HSE06 hybrid DFT predicts that scandium in an interstitial position in Si (charge 0, spin 3/2, about Td symmetry, nucleus: Sc with 10 Si at 2.50 to 2.79 Å, part of the defect and with the most spin) (remark: transition-metal guests' couplings missed their lab check; the ground state is unsure; sensitive to the k-mesh; the orbital term is left out, and may be large) has a principal ⁴⁵Sc hyperfine value (smallest in size) of -13.0 MHz, a principal ⁴⁵Sc hyperfine value (middle in size) of -13.0 MHz, a principal ⁴⁵Sc hyperfine value (largest in size) of -13.0 MHz and a core-polarization part of the isotropic ⁴⁵Sc hyperfine coupling of -29.0 MHz.